Computed values

Compound, Space group, System, Method, sub-direct-gap refractive index n(2000 nm), Birefringence at 2000 nm (if below the direct band gap)
MoTe2, R3m, "gap: HSE06, wavelength: 2000, thickness: 500", "r2SCAN with independent particles and HSE06's gap, at 2000 nm", 4.14, 0.592